Calculated properties

Calculations on gaseous AlBr3(OH2) with PBE0-D3(BJ) yield a shortest Al–Br bond distance between the central atom and a ligand of 2.248 Å, a longest center-to-ligand Al-Br distance of 2.273 Å, a coordination bond length Al-O, central atom to ligand of 1.951 Å, an IAO charge on the central Al of 0.83 e and a Bader partial charge on the Al centre of 2.38 e.